Q: What does BLYP give for trigonal SrHfP2O8 [P-3, no. 147]?
A: The formation enthalpy is -2.94 eV/atom.

Q: What does TPSSh give for scheelite-type LuVO4 [I4_1/a, no. 88]?
A: The computed band gap E_g is 3.57 eV.
When LuVO4 (I41/amd) is measured, the band gap is 3.8 eV (single crystal).